Computed values

cleavage of bromine from surface-bound MoO2Br, with MoO2 and Br both staying adsorbed, on Mo5Si3(110) terminated by silicon by harmonic transition-state theory on rev-vdW-DF2 (remark: this method missed its lab check on barriers; no saddle, and the path may rise further) → log10 of the forward rate constant in s⁻¹ (200 °C) 8.8, log10 of the forward rate constant in s⁻¹ (300 °C) 9.6, log10 of the forward rate constant in s⁻¹ (400 °C) 10.1, log10 of the backward rate constant in s⁻¹ (300 °C, per site at unit coverages) 8.9